Compound, Space group, Case, Functional, Remark, Result, experiment
NbTaAl2O8, Immm, -, GGA-PBEsol, doubtful: the cell and its end members may not have kept one structure, formation energy referenced to the Cmmm phases of AlNbO4 and AlTaO4 0.204 meV/atom, -
Ga3ScZn2O8, R-3m, -, HSE, -, atomic volume 10.7 Å3/atom, -
double perovskite TaAlSr2O6, -, "+3% biaxial strain in the (110) plane, other dimensions held", r²SCAN, -, strain energy 28.02 meV/atom; ⟨σ∥⟩ (tension positive) 11.79 GPa, -
LaPO4, I4_1/a, on the lattice of LaAsO4, GGA-PBEsol, -, lowest q = 0 optical phonon frequency ν_opt (minus sign if imaginary) 88.63 cm-1; average high-frequency dielectric constant 3.816; long-wavelength refractive index n∞ averaged over polarisation directions 1.953; birefringence n∥ − n⊥ relative to the optic axis 0.002, "unstrained LaPO4 (monazite, P21/c): refractive index 1.84 (at 589 nm, greatest principal value)"